Crystal & Space group & System & Method & Remark & ¹⁴N isotropic hyperfine coupling constant [MHz] & ¹⁴N anisotropic hyperfine constant b (A∥ = a + 2b) [MHz] \\
\hline
wurtzite AlN & P63mc, hexagonal & pair made of H in an interstitial position and Zr incorporated on the Al sublattice, charge +1, spin 1/2, about Cs symmetry, nucleus: N with 4 Al at 1.90 to 1.92 Å and 1 H at 2.04 Å, 2.04 Å from the atom with the most spin, mean of 2 alike & r²SCAN on HSE06 geometries & this charge is never the stable one; in a test radical the isotropic part was over 25% off the all-electron value & 15.5 & 4.80 \\